Simulation summary

Mg2LaTaO6 in R-3, +2% uniaxial strain along [11-20] | AM05 (remark: doubtful) | hole conductivity effective mass (directional harmonic mean) 2.512 m₀
MgZr3Ir2NiIn2 in Amm2 | DFT-PBEsol | minimum optical phonon frequency ω_min at the Γ point (imaginary modes negative) 96.86 cm⁻¹
AlB2-type NbB2 in P6/mmm, +2.25% shear strain between [1-100] and [11-20] | DFT-HSE06 | DOS within ~0.2 eV of EF 0.277 states/eV per atom | average band velocity magnitude at EF 10.22 10⁵ m/s
KBiHf2O6 in R3 | PET-MAD-S 1.6 (machine-learned potential) | second-order elastic constant C44 74.40 GPa | Poisson's ratio (Voigt–Reuss–Hill average) 0.234 | longitudinal acoustic velocity (polycrystalline average) 5.054 km/s | transverse acoustic velocity vT in polycrystalline form 2.978 km/s | Debye characteristic temperature from elastic data 407.4 K
CdI2-type zirconium(IV) selenide, P = 0.5 GPa | DFT (LDA) | bulk modulus B0 42 GPa
RuNi2Si4 in R-3m | DFT (LDA) | formation energy -0.4 eV atom⁻¹
In4AgAl3 in P4/mmm | DFT-r2SCAN | DOS within ~0.2 eV of EF 0.368 states/eV per atom
Rb2Al2PbSn in P4mm | vdW-DF2 (remark: doubtful) | DOS within ~0.2 eV of EF 0.204 states/eV per atom